DFT results

Calculations on the point defect Gd<sub>Sb</sub> in antimonselite (antimony selenide) (at the 4c position, 6 × Se at ⟨d⟩ = 2.95 Å, Δμ = 0 for every species exchanged, relative to its elemental phase) with rev-vdW-DF2 with HSE06 band edges (remark: the guest's 4f shell is frozen; not checked against measurements) yield an energy of defect formation with the Fermi level at the gap centre of -3.91 eV and an equilibrium charge state for a mid-gap Fermi level of 0.00 e.

Calculations on the point defect Si<sub>i</sub> in rhombohedral bismuth telluride with r²SCAN+rVV10 with HSE06 band edges (remark: a lower state may be missing; such peaks were too low in GaN; this method missed its lab check on levels) yield an E<sub>em</sub> (radiative h⁺ capture, initial charge +3) of 0.28 eV.

Calculations on the reaction Mo(N(CH3)2)4(g) + NH3(g) → MoN(s) + 4 CH3NCH2(g) + 7/2 H2(g) with RPBE//rev-vdW-DF2 (remark: this method missed its lab check, putting depositions too far uphill) yield an electronic contribution to the reaction energy of 2.70 eV, a reaction Gibbs energy at 200 °C with all gaseous species at partial pressures of 1 bar of -1.90 eV, a reaction Gibbs energy at 300 °C with all gaseous species at partial pressures of 1 bar of -2.66 eV and a reaction Gibbs energy at 400 °C with all gaseous species at partial pressures of 1 bar of -3.42 eV.

With RPBE, we obtain for iridium monosilicide (IrSi) in Pnma (MnP-type, b < a < c, uniaxial tension along [010], all other stress components relaxed) a σ<sub>true</sub> (tension, ε = 1%) of 0.57 GPa, a σ<sub>true</sub> (tension, ε = 2.5%) of 1.13 GPa, a σ<sub>true</sub> (tension, ε = 5%) of 2.11 GPa, a σ<sub>true</sub> (tension, ε = 7.5%) of 3.64 GPa, a σ<sub>true</sub> (tension, ε = 10%) of 5.65 GPa and a σ<sub>true</sub> (tension, ε = 12.5%) of 7.80 GPa.

Calculations on an O atom (bonded to 4 In at 2.13 to 2.45 Å) in amorphous 10:1:1 indium-gallium-zinc oxide (defect-free quenched configuration #6) with HSE06 on r²SCAN geometries (remark: such values missed their lab check; a learned potential made the glass) yield a ¹⁷O C_Q of 2.41 MHz.

Calculations on a Ga atom (bonded to 4 O; 3.82 Å from the defect) at an O vacancy (charge 0; the missing O was bonded to 2 Ga and 1 Zn; nearest metals Zn at 1.3 Å, Ga at 1.6 Å, Ga at 2.8 Å, Ga at 3.2 Å and Ga at 3.5 Å) in gallium zinc oxide (amorphous, 2 Ga per 1 Zn) with r²SCAN (remark: such values missed their lab check; a learned potential made the glass; includes a lasting rearrangement of the glass) yield a ⁷¹Ga C_Q of -12.7 MHz and an EFG asymmetry parameter η of 0.74.

Calculations on an individual Ag adatom on Ru(0001) at +3% (tensile) in-plane biaxial strain with r²SCAN+rVV10 (remark: not checked against measurements) yield a lowest hopping diffusion barrier of 0.079 eV.

With r²SCAN+rVV10, we obtain for a freestanding Al<sub>2</sub>O<sub>3</sub> thin film with (010) surfaces and 7 cation layers derived from the bulk θ structure (C2/m) (indices defined for lattice constants 11.8, 2.9, 5.6 Å, nothing adsorbed) (remark: not checked against measurements; the k-mesh can miss a band edge) a mean electron affinity χ of the two faces, referenced to the bulk conduction band minimum of 3.04 eV.

With harmonic transition-state theory on rev-vdW-DF2, we obtain for the reaction Rh(CH3C(O)CHC(CH2)O)(cod)* → Rh(cod)* + CH3C(O)CHC(CH2)O* on Rh(100) (cod: 1,5-cyclooctadiene) (remark: this method missed its lab check on barriers; a bond is so stretched that an adsorbate may be little more than its pieces; the saddle has no imaginary mode on a rigid slab; the barrier may be too low, as DFT didn't follow the whole path) a log10 of the forward rate constant in s⁻¹ at 200 °C of 8.1, a log10 of the forward rate constant in s⁻¹ at 300 °C of 8.9 and a log10 of the forward rate constant in s⁻¹ at 400 °C of 9.4.

With HSE06, we obtain for vacant O site in amorphous In–Al–Zn oxide (In:Al:Zn = 3:1:2) (mean of 3 O sites, each with 2 In + 1 Zn nearest neighbours, E<sub>F</sub> = CBM, against ½O<sub>2</sub>) (remark: a learned potential made the glass; not checked against measurements; some of its traps are shallow in r2SCAN, and may ionise in a larger cell) a formation energy of the defect in the 0 charge state of 3.03 eV.

Calculations on the reaction H2 → H* + H* (dissociative adsorption) on unpassivated GaN(10-10) surface (lateral cell area of 0.99 nm²) with RPBE//r²SCAN+rVV10 (remark: not checked against measurements) yield a reactant adsorption energy (negative if bound) of 0.03 eV, an overall reaction energy, from the separated reactants to the product of -1.14 eV and an energy change from the separated reactants to the product, at the best site located of -1.58 eV.

Calculations on an O atom (bonded to 3 In and 1 Zn; 2.94 Å from the defect) at an O vacancy holding two H (charge 0; as two H on metals; the missing O was bonded to 2 In and 2 Zn; nearest metals Zn at 1.9 Å, In at 2.2 Å, In at 2.5 Å, Zn at 2.7 Å and Zn at 3.6 Å) in indium zinc oxide (amorphous, 1 In per 5 Zn) with r²SCAN (remark: not checked against measurements; a learned potential made the glass; with the core hole its sign may differ) yield an O 1s XPS binding energy shift (initial-state approximation) referenced to the mean of all O sites in the defect-free film of 0.41 eV and a change in the atom's initial-state O 1s binding energy on introducing the defect of 0.08 eV.